Computed values

| crystal | symmetry | system | method | remark | result |
|---|---|---|---|---|---|
| SiO2 | I4/mmm | - | DFT-PBE | doubtful | hole mass (harmonic mean over directions) 1.749 m_e |
| Mg4SSeTe2 | Pm | at 1.5 GPa | DFT (LDA) | - | hole mass (harmonic mean over directions) 0.605 m_e |
| Mg2TiGeO6 | R3 | +2.4% (0001) biaxial strain | RPBE | - | hole mass (harmonic mean over directions) 1.222 m_e; energy relative to the unstrained cell 13.53 meV/atom; mean in-plane stress, positive in tension 8.288 GPa |
| ZrSiC2 | R3m | - | rSCAN | - | hole mass (harmonic mean over directions) 0.777 m_e |
| Al4PAs2Sb | Pmm2 | - | DFT-PBEsol | - | hole mass (harmonic mean over directions) 0.345 m_e; shear modulus (Hill average) 37.59 GPa; Young's modulus (Hill average) 95.59 GPa |
| HfPt2S6 | C2/m | - | DFT-PBE | - | hole mass (harmonic mean over directions) 1.091 m_e |
| LiSbTi2S6 | R3 | ε_[0001] = +1.5%, uniaxial | DFT-PBE | doubtful | hole mass (harmonic mean over directions) 2.279 m_e |
| ordered InSe0.25S0.75 | P1 | -0.75% (001) biaxial strain | PBEsol+D3 | - | hole mass (harmonic mean over directions) 0.332 m_e |
| Pb2CuO2Br | R-3m | - | PBE+U | doubtful | hole mass (harmonic mean over directions) 1.054 m_e |
| W2TeO9 | Cmmm | +4.5% shear strain between [100] and [001] | SCAN | doubtful | hole mass (harmonic mean over directions) 1.742 m_e |
| Sn3TeSe3S2 | R3 | - | DFT-PBEsol | - | hole mass (harmonic mean over directions) 0.606 m_e |
| ordered Sr0.5Ca0.5TiO3 | Cmcm | -1% (001) biaxial strain | DFT-PBE | - | hole mass (harmonic mean over directions) 1.565 m_e; energy relative to the unstrained cell 2.528 meV/atom; mean in-plane stress, positive in tension -3.262 GPa |
| ordered Si0.5Ge2.5N4 | Pm | +1.6% (001) biaxial strain | DFT-PBEsol | - | hole mass (harmonic mean over directions) 1.570 m_e |
| monoclinic GaAlO3 | C2/m | - | AM05 | - | hole mass (harmonic mean over directions) 4.164 m_e |
| Mg3CdZn2S6 | P3m1 | - | DFT-PBE | - | hole mass (harmonic mean over directions) 0.641 m_e; shear modulus (Hill average) 21.90 GPa; Young's modulus (Hill average) 58.45 GPa; elastic constant C11 93.93 GPa; elastic constant C12 43.04 GPa |
| ordered Ge0.5Si0.5O2 | I41md | same cell size and shape as SnSiO4 | DFT-PBE | - | hole mass (harmonic mean over directions) 1.483 m_e |
| LaYAl2O6 | I-42m | ε_[100] = +0.8%, uniaxial | DFT-PBEsol | - | hole mass (harmonic mean over directions) 1.089 m_e; energy relative to the unstrained cell 0.642 meV/atom; uniaxial stress, positive in tension 2.381 GPa |
| ordered Mg0.25Cd0.25Zn0.5Te | Pm | -1.5% (001) biaxial strain | DFT-PBE | - | hole mass (harmonic mean over directions) 0.231 m_e; energy relative to the unstrained cell 3.375 meV/atom; mean in-plane stress, positive in tension -1.053 GPa |
| AgPO2H2 | C2/m | - | PBE+D4 | - | hole mass (harmonic mean over directions) 1.250 m_e |
| ordered Ge0.25Si0.75O2 | C2/m | (001) biaxial strain, ε∥ = +1%, ε⊥ = 0 | DFT-PBEsol | - | hole mass (harmonic mean over directions) 1.265 m_e; energy relative to the unstrained cell 3.458 meV/atom; mean in-plane stress, positive in tension 6.802 GPa |
| HfTiO4 | P-4m2 | at 3 GPa | GLLB-SC | doubtful | hole mass (harmonic mean over directions) 1.889 m_e |
| ScIn2GaO6 | R3 | - | DFT (LDA) | doubtful | hole mass (harmonic mean over directions) 1.978 m_e |
| ordered Sn0.2Si0.8C | P3m1 | - | GFN1-xTB (tight binding) | - | hole mass (harmonic mean over directions) 1.138 m_e; shear modulus (Hill average) 121.4 GPa; Young's modulus (Hill average) 302.7 GPa; elastic constant C11 398.5 GPa; elastic constant C12 123.9 GPa |
| InAlO3 | P63/mmc | - | r²SCAN+rVV10 | - | hole mass (harmonic mean over directions) 1.457 m_e |